{"formula": "the gas-phase dissociation Si(iBu)Cl2 → SiCl2 + iBu", "xc": "ωB97M-V//ωB97X-D3(BJ)", "remark": "not checked against measurements", "BDE(0 K) [eV]": 1.82}
{"formula": "alpha-Al2O3", "sg": "R-3c", "case": "point defect Fe_Al, net spin 2 μB at charge +1 and 3 μB at charge 0, in a metastable form at charge 0", "xc": "DFT-r2SCAN", "remark": "a lower electronic state was found", "generalized coordinate change ΔQ, charge states +1/0 [amu^½ Å]": 1.25, "maximum atomic displacement between charge states +1 and 0 [Å]": 0.15}